{"formula": "O vacancy with added H near the interface of orthorhombic HfO₂(100) on amorphous SiO₂", "case": "in orthorhombic HfO₂, 0.3 Å from interface 1", "xc": "DFT (r2SCAN)", "remark": "one site in one model; the passivant doesn't stay bonded at the defect; its depth differs with its charge; not checked against measurements", "binding energy (positive if bound) relative to interstitial H 6.4 Å into the amorphous SiO2 (Fermi level at the VBM of orthorhombic HfO2) [eV]": 1.13, "binding energy (positive if bound) relative to interstitial H 6.4 Å into the amorphous SiO2 (Fermi level at mid-gap of orthorhombic HfO2) [eV]": 1.13}